Calculated properties

## Sr4N2ClI (R-3m)
GGA-PBEsol results
incompressibility: 50 GPa

## BaIrNiAs2 (I-4m2)
SevenNet-0 (machine-learned potential) results
formation energy from the elements: -0.67 eV atom⁻¹

## LaCoPtAs2 (I-4m2)
r²SCAN results
electronic density of states near the Fermi level (within about 0.4 eV): 0.474 states/eV per atom
spin polarisation near the Fermi level: -11.95 %
largest local spin magnetic moment μ_spin: 1.647 μ_B

## MgCd4S3Te2 (I-4m2)
GGA-PBEsol results
elastic stiffness coefficient c33: 59.30 GPa
elastic stiffness coefficient c44: 19.01 GPa
Poisson's ratio (Voigt–Reuss–Hill average): 0.368
longitudinal sound velocity vl (polycrystalline): 3.787 km/s
isotropic aggregate VS: 1.731 km/s
ΘD (elastic): 191.3 K

## NaBaAgSnS4 (I-4), at 1 GPa
r²SCAN results
static dielectric constant: 10.8

## SrCaMgPBi (Cmc21)
HSE results
theoretical Eg: 1.26 eV

## delafossite CuAlO2 (R-3m), +2% uniaxial strain along [0001], other dimensions held
HSE results
theoretical Eg (direct): 4.024 eV

## Ba2SiSe4 (P21/m)
r²SCAN results
average electronic part of the relative permittivity: 5.041
direction-averaged n(0): 2.245

## Mg4BiSbN6 (Cm)
r²SCAN results
theoretical Eg: 1.30 eV

## AgCuAl2Se4 (I-4)
LC-ωPBE results
theoretical Eg (direct): 7.101 eV
VRH shear modulus G: 26.35 GPa
Hill Young's modulus EH: 70.39 GPa
elastic stiffness coefficient c11: 94.21 GPa
elastic stiffness coefficient c12: 57.87 GPa
elastic stiffness coefficient c13: 61.06 GPa

## CuAuAgIn (I-4m2)
MACE-MPA-0 (machine-learned potential) results
incompressibility: 92 GPa

## LaY2LuO6 (P3m1), (0001) in-plane biaxial strain of -1%
GGA-PBEsol results
theoretical Eg: 3.86 eV

## Hg5SSeTe3 (R3m), uniaxial ε_[0001] = +2%, ε⊥ = 0
GGA-PBEsol results
remark: without LO-TO splitting
highest phonon wavenumber at q = 0 (without LO–TO splitting): 234 cm^-1

## MgHgSn2As3P (P1)
MACE-MPA-0 (machine-learned potential) results
mean atomic volume: 28.0 Å3/atom

## RbCuSe (P63/mmc), on the lattice of KCuSe
HSE results
theoretical Eg: 1.56 eV

## Zr4Hf3TiGe4 (I-42m), at the lattice parameters of Zr4TiNb3Ge4
r²SCAN results
average nearest-neighbor distance: 2.759 Å
average nearest-neighbor distance at the 8-coordinate Hf site: 2.760 Å

## ZrNbB4 (Pmmm), 1/1 SL
r²SCAN results
ρ: 6.467 g/cm^3
average nearest-neighbor distance: 2.026 Å
cell parameter a: 3.130 Å
cell length b: 3.438 Å
unit cell dimension c: 5.425 Å
avg. distance from Zr to its 12 NNs: 2.502 Å

## SrCaPt2Ga2 (P-3m1), on the lattice of SrYPt2Ga2
vdW-DF results
electronic density of states near the Fermi level (within about 0.2 eV): 0.575 states/eV per atom

## LiLaSe2 (R-3m)
SevenNet-l3i5 (machine-learned potential) results
elastic stiffness coefficient c44: 9.60 GPa
Poisson's ratio (Voigt–Reuss–Hill average): 0.347
longitudinal sound velocity vl (polycrystalline): 3.191 km/s
isotropic aggregate VS: 1.543 km/s
ΘD (elastic): 173.9 K

## BaSrMgAs2 (Cm)
mBJ results
theoretical Eg: 1.55 eV

## W3V (Cmmm)
HSE results
mean atomic volume: 15.2 Å3/atom

## CsTiO6I (P312), (0001)-plane biaxial strain: -3%, cell clamped out of plane
GGA-PBEsol results
remark: without LO-TO splitting
highest phonon wavenumber at q = 0 (without LO–TO splitting): 696 cm^-1

## TaCo2Al (P4/mmm)
DFT-LDA results
remark: without LO-TO splitting
highest phonon wavenumber at q = 0 (without LO–TO splitting): 357 cm^-1

## Cs4TlCl5 (I4)
GGA-PBEsol results
formation energy from the elements: -1.81 eV atom⁻¹